First-principles data

| formula | system | functional | remark | result |
|---|---|---|---|---|
| amorphous InGaZnO4 of low density (5.53 g/cm³) | In atom (bonded to 6 O at 2.11 to 2.23 Å), defect-free, quenched sample 3 | r²SCAN with semicore states | such values missed their lab check, which had only other elements; a learned potential made the glass | quadrupole coupling C_Q of ¹¹⁵In 208 MHz |
| a-SiO2 with OH coverage of 4.1 nm⁻² | C atom (in CH3; bonded to 3 H, and to Si of the surface) of reacted AlMe2(OiPr) (split into C4H10AlO (on O) and CH3 (on Si)), areal coverage of 0.69 per square nanometer | HSE06 ΔSCF on r²SCAN+rVV10 geometries | its lab check passed, but had no case like this; one small patch, and a learned potential made the glass; the surface is metastable, as it has a lower form; other products may be lower | core-level C 1s binding energy (from the vacuum level of the adsorbate-free surface, calibrated to one measured line) 290.22 eV |